Calculated properties

r2SCAN predicts that α-tellurium(IV) oxide has a vib. free energy (50 K) of 59 meV per atom, a vib. free energy (100 K) of 57 meV per atom, a vib. free energy (200 K) of 45 meV per atom, a vib. free energy (298 K) of 24 meV per atom, a vib. free energy (600 K) of -75 meV per atom and a vib. free energy (1000 K) of -263 meV per atom.
r2SCAN+rVV10 gives SnHgAg2Se2S2 (C2) a vib. free energy (50 K) of 23 meV per atom, a vib. free energy (100 K) of 15 meV per atom, a vib. free energy (200 K) of -15 meV per atom, a vib. free energy (298 K) of -56 meV per atom, a vib. free energy (600 K) of -224 meV per atom and a vib. free energy (1000 K) of -507 meV per atom.